First-principles data

When a neutral W antisite on the Se site (site 7 of 7) in NbW3SSe7 in P3m1, no. 156 (36-atom supercell, referenced to the pure elements) is calculated with PET-MAD-S 1.6 (machine-learned potential) (remark: doubtful: it includes the strain energy of another functional's geometry), the E_form is 4.74 eV.